- wurtzite ZnO, complex formed by O-site N and Zn-site Ag: HSE06 (remark: shallow levels aren't counted) highest thermodynamically stable charge state 3 e, lowest stable q -1 e
- alpha-quartz SiO2 (space group P3221, #154), complex formed by Li in an interstitial position and Si-site Hf: HSE06 (remark: shallow levels aren't counted) highest thermodynamically stable charge state 1 e